First-principles data

When orthorhombic ScAsTe in Pnma is calculated with DFT-HSE06, the net magnetic moment μ is 0.00 μB per atom.
When hexagonal ZrSrO3 in P63/mmc is calculated with DFT-r2SCAN, the net magnetic moment μ is 0.00 μB per atom.